DFT results

According to r2SCAN, Ba1 Ga2 O4 in Cccm has an E$_f$ of -2.32 eV/atom.